First-principles data

With PBEsol, we obtain for HfZr<sub>3</sub> [Pmm2] a lattice constant a of 3.181 Å, a b of 5.084 Å, a c lattice constant of 5.505 Å, a calculated density of 8.434 g/cm^3 and an average nearest-neighbor distance ⟨d<sub>NN</sub>⟩ of 3.134 Å. Calculations on VPd<sub>2</sub>Zn [Cmmm] with r2SCAN yield a lattice constant a of 3.881 Å, a b of 3.893 Å, a c lattice constant of 7.363 Å, a calculated density of 9.828 g/cm^3, an average nearest-neighbor distance ⟨d<sub>NN</sub>⟩ of 2.669 Å and an average distance d<sub>avg</sub> from Zn to the 12 nearest atoms of 2.693 Å. Calculations on Na<sub>2</sub>Be<sub>2</sub>PAs [P-6m2] with r2SCAN yield a lattice constant a of 3.747 Å, a c lattice constant of 8.794 Å, a calculated density of 2.639 g/cm^3 and an average nearest-neighbor distance ⟨d<sub>NN</sub>⟩ of 2.462 Å. Calculations on Al5N2P3 [Imm2] with r2SCAN yield a lattice constant a of 3.543 Å, a b of 17.83 Å, a c lattice constant of 4.989 Å, a calculated density of 2.695 g/cm^3, an average nearest-neighbor distance ⟨d<sub>NN</sub>⟩ of 2.056 Å and an average distance d<sub>avg</sub> from P to the 4 nearest atoms of 2.328 Å.